First-principles data

According to scalar-relativistic Hartree-Fock, an isolated pair of neutral Al and W atoms (lowest electronic state found, spin-unrestricted) (remark: unlike r2SCAN's) has a N↑ − N↓ at 0.6 Å separation of 3, a N↑ − N↓ at 0.7 Å separation of 3, a N↑ − N↓ at 0.8 Å separation of 3, a N↑ − N↓ at 0.9 Å separation of 3, a N↑ − N↓ at 1.6 Å separation of 5 and a N↑ − N↓ at 1.8 Å separation of 5.
According to scalar-relativistic CCSD(T), an isolated pair of neutral Sc and Ga atoms (lowest electronic state found, spin-unrestricted) (remark: unlike r2SCAN's) has a N↑ − N↓ at 0.45 Å separation of 0.00 and a N↑ − N↓ at 2.2 Å separation of 2.
At the scalar-relativistic PBE0 level, a two-atom system of uncharged Tc and Bi in free space (lowest electronic state found, spin-unrestricted) (remark: unlike r2SCAN's) shows a N↑ − N↓ at 0.5 Å separation of 2, a N↑ − N↓ at 1 Å separation of 0.00, a N↑ − N↓ at 1.5 Å separation of 0.00 and a N↑ − N↓ at 2.2 Å separation of 2.
According to scalar-relativistic CCSD(T), a two-atom system of uncharged Ni and Rb in free space (lowest electronic state found, spin-unrestricted) (remark: unlike r2SCAN's) has a N↑ − N↓ at 0.4 Å separation of 1.